Calculated properties

C16H11IO [P1], at 1 GPa by HSE06+D3(BJ) → calculated smallest direct gap 2.805 eV, orientationally averaged effective hole mass (harmonic average) 2.712 mₑ
CdTiWO6 [P-31c] by DD-RSH-CAM → calculated smallest direct gap 5.027 eV
ordered SnCdS₁.₅Se₀.₅ [No. 25] by hybrid DFT (HSE06) → calculated smallest direct gap 1.157 eV, median optical transition energy 5.082 eV
As2 Ba2 Cd1 [No. 72] by hybrid DFT (HSE06) → calculated smallest direct gap 1.511 eV
Au1 Cl3 [No. 14] by DD-PBE0 → calculated smallest direct gap 3.464 eV
C18H12Cl4 [P-1] by HSE06+D3(BJ) (remark: doubtful: the cell isn't fully relaxed) → calculated smallest direct gap 2.128 eV, orientationally averaged effective hole mass (harmonic average) 0.882 mₑ
Li2 Ra1 Se4 Ti1 [No. 121] by MS0 → calculated smallest direct gap 2.135 eV
Hf2 S4 Se2 Ti1 [No. 8], biaxially strained by +0.5% in the (001) plane by rev-vdW-DF2 → calculated smallest direct gap 0.284 eV